Calculated properties

When F_C in 4H-silicon carbide (4H structure, off-center F_C(h) with charge -1 at 1 × 10²⁰ cm⁻³, phonon scattering by carriers excluded, direction-averaged) is calculated with HSE06 (partly with r2SCAN force constants) + T-matrix and Boltzmann transport (remark: the same calculation in r2SCAN missed its lab check on dopants that give free carriers; from a small supercell, whose images affect the defect strongly), the lattice thermal conductivity at 300 K (with only the defect's mass change) is 456 W/(m K).